[ωB97M-V//ωB97X-D3(BJ)] gaseous Ni(NMe2)⁺, triplet, cation of: (dimethylamido)nickel (remark: the singlet is spin-contaminated, so the true gap is probably about twice this): electronic energy of the singlet relative to the triplet = 0.08 eV
[B2GP-PLYP-D3(BJ)//ωB97X-D3(BJ)] gaseous PtCl⁺, triplet, cation of: platinum monochloride (remark: the singlet is spin-contaminated, so the true gap is probably about twice this): electronic energy of the singlet relative to the triplet = 0.13 eV
[ωB97M-V//ωB97X-D3(BJ)] gaseous Nb(NH2)3, name: triamidoniobium (remark: the singlet is spin-contaminated, so the true gap may differ much): electronic energy of the singlet relative to the triplet = 0.17 eV
[PBE0-D3(BJ)//ωB97X-D3(BJ)] gaseous OsOF3⁺, triplet, cation of: trifluorooxoosmium: electronic energy of the singlet relative to the triplet = 0.24 eV